First-principles data

* ZnCd₂HgSe₄ in #111, temperature: 150: r²SCAN+rVV10 lattice thermal conductivity along the most conductive direction at 150 K (BTE, r2SCAN) 3.19 W/mK, mean κ_lat at 150 K with no phonon–isotope scattering (r2SCAN phonon BTE) 3.12 W/mK, proportion of heat-carrying phonon scattering due to four-phonon interactions in an r2SCAN BTE calculation at 150 K 26.3 %, MFP below which phonons contribute 50% of κ_lat at 150 K (r²SCAN, BTE) 24.0 nm, lattice contribution to the thermal conductivity along a at 150 K (Boltzmann transport, r2SCAN functional) 2.99 W/mK, κL along b at 150 K (r2SCAN, phonon BTE) 2.99 W/mK